DFT (r2SCAN) predicts that C12Nb12Sn7Ta12 [P-6m2] has a net magnetic moment of 0.00 μB per atom.
PBEsol, for its lowest face gives ClCu2HLa4PdSi3 [R3m] a surface energy of 0.35 J/m² and a work function of 3.36 eV.